{"formula": "NiAs-type magnesium telluride", "xc": "GGA-PBEsol", "harmonic average of the effective mass of holes over crystal directions [mₑ]": 0.282}
{"formula": "CaPb2Zr3O9", "sg": "P4mm", "xc": "GGA-PBEsol", "harmonic average of the effective mass of holes over crystal directions [mₑ]": 0.833}
{"formula": "Ni4TiSiO8", "sg": "F-43m", "xc": "r2SCAN meta-GGA", "harmonic average of the effective mass of holes over crystal directions [mₑ]": 1.488, "maximum local spin moment [μB]": 1.633}
{"formula": "Y2HfTiO7", "sg": "C2/m", "case": "ordered C2/m structure with 100% unlike-atom pairs", "xc": "WC", "harmonic average of the effective mass of holes over crystal directions [mₑ]": 1.553, "ΔE vs. Cm order [meV per atom]": -0.012}
{"formula": "Sr2ZrPbO6", "sg": "P4/mmm", "xc": "r2SCAN meta-GGA", "remark": "doubtful", "harmonic average of the effective mass of holes over crystal directions [mₑ]": 0.673}
{"formula": "MgZnO2", "sg": "R-3m", "case": "+2.4% uniaxial strain along [0001]", "xc": "PBE+D3", "harmonic average of the effective mass of holes over crystal directions [mₑ]": 1.074, "E(ε) − E(0) [meV per atom]": 4.392, "uniaxial stress σ (positive in tension) [GPa]": 6.511}
{"formula": "ZrTi3O8", "sg": "C222", "case": "+1% uniaxial strain along [010]", "xc": "PBEsol+U", "remark": "doubtful", "harmonic average of the effective mass of holes over crystal directions [mₑ]": 2.795}
{"formula": "K2Sn2O3", "sg": "I213", "case": "-0.8% biaxial strain in the (111) plane", "xc": "GGA-PBEsol", "harmonic average of the effective mass of holes over crystal directions [mₑ]": 0.193, "E(ε) − E(0) [meV per atom]": 0.657, "average in-plane stress (tensile positive) [GPa]": -0.477}
{"formula": "Tl3NbSe4", "sg": "I-43m", "case": "constrained to the Tl3VSe4 lattice", "xc": "WC", "harmonic average of the effective mass of holes over crystal directions [mₑ]": 0.660}
{"formula": "Sc2HfO5", "sg": "Cmc21", "case": "-3.6% uniaxial strain along [100], other dimensions held", "xc": "GGA-PBEsol", "remark": "doubtful", "harmonic average of the effective mass of holes over crystal directions [mₑ]": 1.181}
{"formula": "LaSnAlTiO6", "sg": "F-43m", "xc": "GGA-PBE", "remark": "doubtful", "harmonic average of the effective mass of holes over crystal directions [mₑ]": 0.882}
{"formula": "Ba2ZrSnO6", "sg": "Fm-3m", "case": "under uniaxial strain of +1.5% in the [111] direction, other dimensions fixed", "xc": "GGA-PBE", "remark": "doubtful", "harmonic average of the effective mass of holes over crystal directions [mₑ]": 1.242}